Crystal, Symmetry, Method, Remark, Result
monoclinic KCsP₂O₄, C2, TASK, doubtful, mh* (harmonic average over directions) 3.628 m_0
RbCd4P2Bi, R-3m, PBEsol, -, average volume per atom 27.3 Å³/atom